Computed values

1. trigonal GeSi$_{3}$O$_{8}$ [P321, #150]: PBEsol energy per atom referenced to the P3 atomic arrangement -4.312 meV per atom